{"compound": "a-InGaZnO4 at a low density of 4.75 g/cm³", "system": "In atom (bonded to 5 O; 3.53 Å from the defect) at interstitial H (charge +1; as a hydroxyl; nearest metals In at 2.5 Å, In at 2.6 Å, In at 2.7 Å, Zn at 2.9 Å and Ga at 3.2 Å)", "method": "r2SCAN", "remark": "not checked against measurements; a learned potential made the glass; without the cell's charged background, about 0.2 eV higher per unit of positive charge; with the core hole its sign may differ", "initial-state In 1s binding-energy shift (relative to its element's mean in the defect-free film) [eV]": 0.07, "initial-state In 1s binding-energy shift (relative to the same atom without the defect) [eV]": 0.04}